DFT results

| formula | space group | method | E_f [eV/atom] |
|---|---|---|---|
| Li2CdTiO4 | I-4 | RPA@r²SCAN | -2.35 |
| MnCoRhSn | Pmmm | OFR2 | -0.20 |